Computed values

Q: What does PBE0 give for rhombohedral BaCa₂O₆Se [No. 148]?
A: The computed band gap E_g is 5.39 eV.

Task: estimate the HSE06 result for orthorhombic Al₄As₃N [No. 38].
Answer: computed band gap E_g 0.00 eV